Calculated properties

| compound | system | method | remark | highest occupied level with respect to that of the wurtzite film, using the anions for alignment [eV] | E_CBM − E_CBM(wurtzite film), aligned at the anions [eV] |
|---|---|---|---|---|---|
| zinc and titanium co-doped AlN, hexagonal BN-like polymorph with planarity enforced, 16.7% and 16.7% of cation sites respectively | clamped to the wurtzite phase's (0001) plane at +1% biaxial strain, one quasi-random Al32Zn8Ti8N48 cell | HSE06 on r2SCAN+rVV10 geometries | not checked against measurements | 0.80 | -0.36 |